| crystal | symmetry | system | theory | remark | result |
|---|---|---|---|---|---|
| Ta(CH3)3Cl2 adsorbed on Al-terminated Al3Ta(110) precovered with 5.0 C2H5 per nm² | - | 1.4 nm² cell | rev-vdW-DF2 | this method missed its lab check on clean surfaces | adsorption energy (negative values indicate binding) -0.43 eV |
| Si4O5N2 on Si(001) | - | Si atom (bonded to 2 O at 1.62 to 1.63 Å and 2 Si at 2.37 to 2.42 Å; bonded to the added O; 0.9 Å into the Si from the interface) at a regular Si-Si bond with added O (charge 0; 0.9 Å into the Si from the interface) in a stack | r2SCAN ΔSCF on HSE06 geometries | atoms' shifts narrowly missed their lab check; one small model of the interface; the frozen core made Si's shifts 12% too large in test molecules | Si 2p CLS vs. the same atom with the defect absent 0.64 eV |
| *CH3NC(CH3)NCH → *CH3NC(CH3)NC + *H over Co(0001) | - | - | rev-vdW-DF2 | this method missed its lab check | energy barrier for the surface reaction from the adsorbed initial state 1.00 eV |
| niobium diboride | P6/mmm, hexagonal | additional atom of zinc, B-site kick-out, with the displaced B kept in the cell | r²SCAN | - | local magnetic moment on Zn 0 μ_B; relaxation volume 19.6 Å^3; nearest Zn–B separation 1.98 angstrom |